PBEsol run on ordered BaZr0.5Ti0.5O3 in #225, neutral Ba vacancy (VBa), 40-atom cell, from the pure elements finished: defect formation enthalpy ΔHf = 8.87 eV